Computed values

formula; symmetry; system; functional; remark; result; lab value
tetragonal LiYO₂; I4₁/amd; -; r2SCAN+D3(BJ)-ATM; doubtful; hole mass (harmonic mean over directions) 0.925 m_e; -
K₄GaBr₅; I4; -; r2SCAN; -; "lattice constant a 10.35 Å; lattice constant c 6.582 Å; density 2.946 g/cm³; mean distance to the nearest neighbour 3.160 Å; shortest distance from Ga to its first shell of neighbours 2.786 Å; longest distance from Ga to its first shell of neighbours 3.229 Å"; -
In₂Ga₂AlSb₅; I4̄m2; -; PET-OMAD-S (machine-learned potential); -; "elastic constant C44 30.10 GPa; Poisson's ratio (Hill average) 0.279; Vickers hardness (empirical estimate) 3.460 GPa; longitudinal speed of sound in a polycrystal 3.723 km/s; transverse speed of sound in a polycrystal 2.062 km/s; elastic Debye temperature 217.8 K"; -
Mg2PtCu; Fm-3m; -; PET-MAD-S 1.6 (machine-learned potential); -; bulk modulus 94 GPa; -
Fe2Pd4CuPt; Cmmm; -; r2SCAN; -; "density 11.76 g/cm³; mean distance to the nearest neighbour 2.681 Å; lattice constant a 5.492 Å; lattice constant b 7.419 Å; lattice constant c 5.518 Å; mean distance from Cu to its 12 nearest neighbours 2.700 Å"; -
InAl₄Sb₅; I4̄m2; -0.8% biaxial strain in the (001) plane; r2SCAN; -; "energy relative to the unstrained cell 1.024 meV/atom; mean in-plane stress, positive in tension -0.679 GPa"; -
Mo₂NiRh; Pmm2; -; vdW-DF2; -; "density of states within about 0.2 eV of the Fermi level 0.781 states/eV per atom; mean Fermi velocity 4.025 10⁵ m/s"; -
rock-salt BaO; Fm-3m; at 4 GPa; HSE06; -; calculated smallest direct gap 3.182 eV; BaO (NaCl type, Fm-3m) at ambient pressure: smallest direct gap = 3.98 eV (single crystal, 2 K, direct gap at X point)